When the N adatom on the stepped Ru(10-15) surface (1.0 N atoms/nm², most stable site) is calculated with RPBE on rescaled rev-vdW-DF2 geometries (remark: the same calculation in rev-vdW-DF2 missed its lab check on pure metals), the reaction energy ΔE of NH₃(g) → N(ads) + 3/2 H₂(g) (ΔE < 0 exothermic) is -0.13 eV.
When the reaction As2(g) → As2* (adsorption of a growth species) on clean GaSb (110) facet (1.58 nm² cell) is calculated with HSE06-D3(BJ)//r2SCAN+rVV10 (remark: not checked against measurements; includes a rearrangement of the surface), the adsorption energy E_ads (negative if bound) is -1.97 eV.